Compound, Space group, Case, Functional, Result
TaSi₂C₃, P3m1, "Sc-for-Ta substitution (Sc_Ta) (site 2 of 2), substituted fraction x = 1/8", r2SCAN+rVV10, density of states within about 0.4 eV of the Fermi level 0.141 states/eV per atom
Al₅Ag₂, R3̄m, -, SCAN, density of states within about 0.4 eV of the Fermi level 0.316 states/eV per atom
LiInO, P4/mmm, "Mg-for-Li substitution (Mg_Li), 25% Mg-doped, at a (001) biaxial strain of -1.5% (ordered structure's axes)", WC, density of states within about 0.4 eV of the Fermi level 0.147 states/eV per atom
NiMnP, P6̄2m, -, GGA-PBEsol, density of states within about 0.4 eV of the Fermi level 0.647 states/eV per atom; largest spin moment on one atom 2.139 μB